DFT results

CsNaZn2AsP (P4mm) (1 + 1 superlattice) was studied in r²SCAN, where its enthalpy of formation equals -0.5 eV atom⁻¹.